Computed values

r²SCAN predicts that TiCr2 in Fd-3m (+1.2% uniaxial strain along [111]) has a strain energy per atom of 1.255 meV/atom and a σ_uniaxial (tensile > 0) of 2.681 GPa.

PET-OMAD-S (machine-learned potential) predicts that Ta4Pt5Pd in P4/mmm (+3% uniaxial strain along [100]) has a strain energy per atom of 10.73 meV/atom and a σ_uniaxial (tensile > 0) of 6.605 GPa.

PET-OMat-S+D3(BJ) (machine-learned potential) gives SrAg2GeS4 in Pmn21 (+1.5% biaxial strain in the (100) plane) (remark: doubtful: it relaxed to a cell whose proportions differ from the given one's by over 8%) a strain energy per atom of 1.106 meV/atom and an average in-plane stress (tensile positive) of 0.486 GPa.

r²SCAN predicts that Ba4Ta2O9 in No. 176 (uniaxial strain ∥ [1-100]: +2.4%) has a strain energy per atom of 3.073 meV/atom and a σ_uniaxial (tensile > 0) of 2.266 GPa.